First-principles data

At the r2SCANh level, HfCu₂Se₃ (#12) shows a magnetic moment of 0.0 μB/atom.

According to rev-vdW-DF2, Cs₂TiI₆ (cesium titanium iodide) (#225) has a formation energy of -1.2 eV/atom.

At the r2SCAN+rVV10 level, Au₂SbS₂ (#12) shows a density of 7.95 g/cm³, an energy above competing phases of 34 meV/atom and a cohesive energy of 3.46 eV/atom.

According to r2SCAN+U+rVV10, RuFeCl₆ (#149) has a magnetic moment of 0.0 μB/atom.